Computed values

With GGA-PBE, we obtain for B2 ZnNi (-2.4% uniaxial strain parallel to [001]) a DOS within ~0.2 eV of EF of 0.556 states/eV per atom and an average vF of 4.988 10⁵ m/s.

Calculations on rhombohedral WHfLi2O6 in R3 (-4.5% [0001] uniaxial strain, lateral dimensions fixed) with GGA-PBE (remark: doubtful) yield a harmonic average of the effective mass of holes over crystal directions of 3.342 m₀.